Calculated properties

Within SevenNet-l3i5 (machine-learned potential), Cu2HgSiTe4 (No. 31) is found to have a bulk elastic modulus of 44 GPa.
ZnY2GeN4 (No. 121) was studied in vdW-DF2, where its bulk elastic modulus equals 99 GPa.
CoAgBi6 (R-3) (on the lattice of CoAgSn6) was studied in PET-OMat-S (machine-learned potential), where its bulk elastic modulus equals 97 GPa.
Na2LiPSe4 (No. 82) was studied in PET-OMat-S (machine-learned potential), where its bulk elastic modulus equals 23 GPa.
ScPtAgAl (F-43m) (on the lattice of ScPtCuAl) was studied in MACE-MPA-0 (machine-learned potential), where its bulk elastic modulus equals 187 GPa.
Within PET-OMat-S (machine-learned potential), KRuO3 (potassium ruthenium oxide) (No. 221) is found to have a bulk elastic modulus of 159 GPa.
AuAgBr5 (gold silver bromide) (No. 12) was studied in SevenNet-0 (machine-learned potential), where its bulk elastic modulus equals 8 GPa.
intermetallic YAu2Al2 (No. 139) was studied in HSE, where its bulk elastic modulus equals 107 GPa.
AsOF (P21/c) was studied in r²SCAN+D3(BJ), where its bulk elastic modulus equals 18 GPa.
BaPbPCl (No. 160) was studied in r²SCAN, where its bulk elastic modulus equals 23 GPa.
Within SevenNet-0 (machine-learned potential), Au2Al2SeTe3 (C2) is found to have a bulk elastic modulus of 49 GPa.
intermetallic AuPd4 (No. 139) was studied in PET-MAD-S 1.6 (machine-learned potential), where its bulk elastic modulus equals 161 GPa.
Within r²SCAN, ordered Mg0.5Cd0.5MnTe2 (No. 160) (remark: not the ground state) is found to have a bulk elastic modulus of 40 GPa.
carborundum (SiC) (No. 156) was studied in GGA-PBEsol, where its bulk elastic modulus equals 210 GPa. When SiC (3C, F-43m) is measured, the bulk modulus is 227 GPa (Raman).
Within MACE-MPA-0 (machine-learned potential), Bi12HfO20 (bismuth hafnium oxide) (No. 197) is found to have a bulk elastic modulus of 45 GPa.
intermetallic RuAl2 (No. 63) was studied in GGA-PBEsol, where its bulk elastic modulus equals 175 GPa.